- hcp Co [P63/mmc], Ru on Co's site: DFT-PBEsol (remark: the same calculation in RPBE missed its lab check) lowest principal value of the elastic dipole (positive if it expands the crystal) 4.2 eV, middle principal value of the elastic dipole (positive if it expands the crystal) 5.3 eV, highest principal value of the elastic dipole (positive if it expands the crystal) 5.3 eV
- elementary step RuCl(CO)₃* + * → Ru(CO)₃* + Cl* on RuAl(100) with Al termination: harmonic transition-state theory on RPBE//rev-vdW-DF2 log10 of the forward rate constant in s⁻¹ (200 °C) 13.0, log10 of the forward rate constant in s⁻¹ (300 °C) 13.1, log10 of the forward rate constant in s⁻¹ (400 °C) 13.1, log10 of the backward rate constant in s⁻¹ (300 °C, per site at unit coverages) -4.2
- a-Si₃N₄ with an areal density of 4.3 per nm² for NH₂ and 4.3 per nm² for NH, reaction [C5H7O2]* + Mo(NtBu)2(NMe2)2 → NMe2* + [C5H7O2]Mo(NtBu)2(NMe2) (Mo(NtBu)2(NMe2)2 = bis(tert-butylimido)bis(dimethylamido)molybdenum) at a full inhibitor layer of acetylacetone (enol) (bound by Hacac + NH2* → C5H7O2* + NH3; 3.4 per nm²), less one molecule per cell,, 1.16 nm² periodic slab model: ωB97M-V//r2SCAN+rVV10 (remark: not checked against measurements; crowded by its periodic images; from a constrained structure, not a true saddle; its edge-sharing tetrahedra may be unusually reactive; one patch of a glass that a learned potential made; the slab has a lower form) activation barrier (from the adsorbed state) 4.47 eV
- isolated Ga⁰–Zr⁰ atom pair, Ga → Zr (at rest), vs. E_lab, classical scattering on the repulsive part of V(r), lowest state found: scalar-relativistic r2SCAN (remark: not checked against measurements) nuclear stopping cross section (at 176 eV) 369 eV Å², nuclear stopping cross section (at 529 eV) 677 eV Å², nuclear stopping cross section (at 1764 eV) 1230 eV Å², nuclear stopping cross section (at 5293 eV) 1980 eV Å²
- La-substituted Al₀.₆₇Sc₀.₃₃N in the layered hexagonal phase, kept flat, with La at 8.33% cation-site occupancy, on a wurtzite-phase (0001) template at 0% epitaxial strain, single quasirandom Al₂₈Sc₁₆La₄N₄₈ supercell: r2SCAN+rVV10 (remark: not checked against measurements) energy relative to the wurtzite film 306.1 meV per formula unit
- Si–O bond cleavage in SiF₃-OSiH₃ (SiO₂ cluster model) by two HF molecules in aqueous solution, 1 M pre-complexed etchant, +3 explicit H2O, associative route: ωB97M-V/SMD//B3LYP-D4 (remark: this method missed its lab check) electronic energy of the product complex relative to the separated reactants -72.0 kJ/mol
- hydroxylated (1̄11) surface of monoclinic HfO₂ with 2.3 terminal and 2.3 bridging OH groups per nm², surface Hf atom (bonded to 6 O, and to O of the adsorbate; 1.6 Å below the adsorbate-free surface's top heavy atom) beside the adsorbed product of the step O-Hf(NEtMe)3* + H2O → O-Hf(NEtMe)2(OH)* + HNEtMe (earlier: Hf(NEtMe)4 binds at O-H and loses NEtMe as HNEtMe), θ = 0.76 nm⁻²: PBEsol ΔSCF on r2SCAN+rVV10 geometries (remark: its lab check passed, but had no case like this; the product may have lower forms; less sure for a transition metal in a compound) core-level Hf 4f7/2 binding-energy shift (relative to the substrate's own line) 0.13 eV
- polar Pca2₁ phase of HfO₂ with 6.25 cat.% Sc and 6.25 cat.% Nb, zero stress, one Hf₂₈Sc₂Nb₂O₆₄ SQS supercell, coherent switching path through the t-phase: DFT (LDA) (remark: the same calculation in r2SCAN+rVV10 missed its lab check; real films switch at far lower fields) intrinsic coercive field from the path's steepest slope (forward) 19.0 MV/cm, intrinsic coercive field from the path's steepest slope (backward) 19.2 MV/cm
- NbCl₅ on the bare rhodium (111) surface, coverage 1.01 × 10¹⁴ cm⁻², molecular state: r2SCAN+rVV10 (remark: this method missed its lab check; at best metastable, as a reacted form is lower in r2SCAN+rVV10) adsorption energy (negative if bound) -4.02 eV
- cleavage of the Ge–O bond by aqueous HF₂⁻ in the GeF₃-OGe(OH)₃ cluster model of GeO₂, 3 additional explicit water molecules, 1 M etchant, associative pathway, not the lowest path found: ωB97M-V/C-PCM//B3LYP-D4 (remark: this method missed its lab check; rough, as a constrained structure stands in for a saddle) Gibbs energy barrier at 25 °C (largest rise from the reactants or any minimum reached first) 45.8 kJ/mol
- aqueous conversion of [Cu(C2H5O7P2)(H2O)4]⁻ (distorted square pyramidal, doublet, ligand bound by 1 phosphoryl O, protonated at alcohol O and phosphoryl O) to [Cu(C2H5O7P2)(H2O)2]⁻ (seesaw, doublet, ligand bound by 2 phosphoryl O, protonated at alcohol O and phosphoryl O), balanced by liquid water; ligand, in any protonation state: 1-hydroxyethane-1,1-diphosphonate: r2SCAN-D4/SMD//B3LYP-D4 with no outer waters (remark: not checked against measurements) standard Gibbs energy change at 25 °C -2.4 kJ/mol
- gas-phase proton-transfer reaction MoOCl₄ + CH₃OH → MoO(CH₃O)Cl₃ + HCl: transition-state theory with Eckart tunneling on r2SCAN-D4//ωB97X-D3(BJ) (remark: the same calculation in ωB97M-V missed its lab check on rates) log10 of the rate constant in cm³ molecule⁻¹ s⁻¹ (100 °C, high-pressure limit) -13.3, log10 of the rate constant in cm³ molecule⁻¹ s⁻¹ (200 °C, high-pressure limit) -13.5, log10 of the rate constant in cm³ molecule⁻¹ s⁻¹ (300 °C, high-pressure limit) -13.5, log10 of the rate constant in cm³ molecule⁻¹ s⁻¹ (400 °C, high-pressure limit) -13.5
- stack of MoSe2, MoSe2 and WSe2 (bottom to top) in AbA BaB CbC stacking, registry given bottom first, anions in caps, strained to a shared lattice constant a: optB86b-vdW (remark: not checked against measurements) valence band maximum relative to the vacuum above -5.140 eV, conduction band minimum relative to the vacuum above -4.081 eV
- 4H-SiC [P63mc], Ga on Si's site next to a vacancy of C, on the hexagonal site of Si and the quasi-cubic site of C, net spin 1 μB at charge 0 and 0 μB at charge -1, in a metastable form at charge 0: DFT-HSE06 transition level above valence band (0/-1) 2.45 eV, transition level below conduction band (0/-1) 0.69 eV
- the aqueous reaction SiF(NH2)2(NHSiH3) + H3PO4 → SiH3(NH2) + SiF(NH2)2(OP(O)(OH)2), undissociated molecules at 1 mol/L in pure water, no explicit solvent: ωB97M-V/C-PCM//B3LYP-D4 (remark: checked against only a few measurements) Gibbs energy of reaction at 25 °C -34.5 kJ/mol
- amorphous SiO2 with 4.1 OH per nm², (1,3-cyclohexadiene)(p-cymene)ruthenium adsorbed, 1.45 nm² cell: transition-state theory on r2SCAN+rVV10 (remark: not checked against measurements; one patch of a glass that a learned potential made; the slab has a lower form) Arrhenius activation energy of molecular desorption (250 °C) 1.14 eV, log10 of the prefactor of molecular desorption in s⁻¹ (250 °C) 19.0, log10 of the rate constant of molecular desorption in s⁻¹ (150 °C) 5.4, log10 of the rate constant of molecular desorption in s⁻¹ (250 °C) 8.0, log10 of the rate constant of molecular desorption in s⁻¹ (350 °C) 9.8, log10 of the rate constant of molecular desorption in s⁻¹ (450 °C) 11.0
- monoclinic gallium oxide, C–H defect pair (C_{O}–Hᵢ), charge -1, on the O site with 3 Ga at 1.84 to 1.94 Å, atom: Ga with 1 C at 1.94 Å and 5 O at 1.97 to 2.19 Å, 1.9 Å from the defect: HSE06 ΔSCF on r2SCAN geometries (remark: such values missed their lab check, which had only other elements) core-level Ga 2p binding-energy shift (relative to the same site in the perfect crystal) -1.05 eV, core-level Ga 2p binding-energy shift (relative to the mean over Ga's sites in the perfect crystal) -1.09 eV
- reaction of H₂O with Si(GeH₃)₂(SiH₃)(SiH₂OH) in water to give SiH₂(OH)₂ and SiH(GeH₃)₂(SiH₃), un-ionized molecules at 1 M in pure water, without explicit solvation: ωB97M-V/C-PCM//B3LYP-D4 (remark: checked against only a few measurements) Gibbs energy of reaction at 25 °C -108.6 kJ/mol
- Ru(0001) (clean surface), surface Ru atom (bonded to H and 9 Ru, and to C of the adsorbate; level with the adsorbate-free surface's top heavy atom) beside reacted tricarbonyl(2,3-dimethylbutadiene)ruthenium (split into C8H10O2Ru (on Ru) and CO (on Ru)), θ = 0.99 nm⁻²: RPBE ΔSCF on r2SCAN+rVV10 geometries (remark: its lab check passed, but had no case like this; other products may be lower) core-level Ru 3d5/2 binding energy (from the Fermi level, calibrated to one measured line) 279.78 eV, core-level Ru 3d5/2 binding-energy shift (relative to the substrate's own line) -0.22 eV
- Sc-substituted Pbca ZrO₂ (antipolar orthorhombic), Sc/(all cations) = 6.25%, compensating O vacancy site fraction = 1.56%, coherent with the (111) plane of the polar phase at +1% biaxial strain, in its own most stable orientation, one SQS supercell (Zr₃₀Sc₂O₆₃): DFT-r2SCAN (remark: not checked against measurements) energy relative to the polar Pca21 film -2.7 meV per formula unit
- amorphous InGaZnO4 of low density (4.75 g/cm³), O atom (neighbours Ga at 1.91 Å (which has 4 O), In at 1.99 Å (4 O), In at 2.04 Å (5 O); 2.8 Å from the defect) at an O vacancy holding one H (charge +1; as H on metal; the missing O was bonded to 2 In and 1 Ga; nearest metals Ga at 1.8 Å, In at 2.3 Å, In at 2.7 Å, Zn at 3.2 Å and In at 3.5 Å): LAK on r2SCAN geometries (remark: such values missed their lab check; a learned potential made the glass) quadrupole coupling C_Q of ¹⁷O 4.81 MHz, field-gradient asymmetry η 0.32
- isolated Kr⁰–Hg⁰ atom pair, lowest potential curve found, separated-atom asymptote set to zero: scalar-relativistic ωB97M-V (remark: not checked against measurements) interaction energy (2.4 Å apart) 1.785 eV, interaction energy (2.6 Å apart) 0.961 eV, interaction energy (2.8 Å apart) 0.502 eV, interaction energy (3 Å apart) 0.248 eV, interaction energy (3.25 Å apart) 0.087 eV, interaction energy (3.5 Å apart) 0.018 eV
- amorphous In2O3, O atom (bonded to 4 In; 3.50 Å from the defect) at interstitial H (charge +1; as a hydroxyl; nearest metals In at 2.6 Å, In at 2.7 Å, In at 2.8 Å, In at 2.9 Å and In at 3.1 Å): HSE06 on r2SCAN geometries (remark: such values missed their lab check; a learned potential made the glass) quadrupole coupling C_Q of ¹⁷O -1.99 MHz
- Ca-doped rutile TiO₂ with 1 Ca replacing Ti and 1 O vacancy per 16 formula units, lowest arrangement found, stress-free, space group Fmm2: r2SCAN+rVV10 (remark: not checked against measurements; the rutile cell can't hold a distortion that may lower it) share of O in the valence band edge 0.98, share of Ti in the conduction band edge 0.94, share of O in the conduction band edge 0.06